PtPd2Au [R-3m], (10-10) surface, 8.0 Å film / PET-OMAD-S (machine-learned potential) / E_surf 1.66 J m-2
(10-10) Ti2Ru3Ga surface [P-3m1, No. 164], film thickness 11.1 Å / DFT-r2SCAN / E_surf 2.70 J m-2
(100) CaNiSi3 surface [I4mm, No. 107], film thickness 6.1 Å / DFT-PBEsol / E_surf 1.19 J m-2
(100) Na2LiPSe4 surface [I-4, No. 82], film thickness 10.7 Å / DFT-PBEsol / E_surf 0.22 J m-2